Calculated properties

* ScTi2V3Ga3C3 (Cmc2_1): r²SCAN shear modulus 112 GPa, Young's modulus 270 GPa
* Sr2Bi2W3SiO16 (P-4): r2SCAN+rVV10 shear modulus 37 GPa, Young's modulus 97 GPa
* Hf12Co15Al32 (P4/mmm): r²SCAN shear modulus 102 GPa, Young's modulus 246 GPa
* ZrGaGe2 (Cmcm): r²SCAN shear modulus 65 GPa, Young's modulus 162 GPa
* NiSn(BO3)2 (R-3): r²SCAN shear modulus 92 GPa, Young's modulus 236 GPa
* Ag2ZnSiTe4 (I-4): r²SCAN shear modulus 17 GPa, Young's modulus 46 GPa
* K2LiAg3Sb2S8 (P-4): r²SCAN shear modulus 12 GPa, Young's modulus 32 GPa
* Zn15Hf16OsO48 (P1): r²SCAN shear modulus 79 GPa, Young's modulus 206 GPa
* ScHf2ZrN5 (Cmcm): r²SCAN shear modulus 127 GPa, Young's modulus 322 GPa
* fluorite-type MgF2: r²SCAN shear modulus 40 GPa, Young's modulus 108 GPa [observed: MgF2 (P42/mnm): shear modulus 54.5 GPa (polycrystal), Young's modulus 115 GPa]
* La2CoCuGe2N2 (P-4m2): GGA-PBEsol shear modulus 64 GPa, Young's modulus 167 GPa
* CaO: r²SCAN shear modulus 82 GPa, Young's modulus 200 GPa [observed: shear modulus 81.2 GPa (cubic), Young's modulus 200 GPa (ceramic)]